PW91 gives antifluorite lithium telluride (at p = 1 GPa) a hole mass (harmonic mean over directions) of 0.459 m_e.